DFT results

crystal  symmetry  system  functional  work function [eV]
CNTaTi  R3m  (11-20)-oriented surface, 4.6 Å slab  GGA-PBEsol  3.94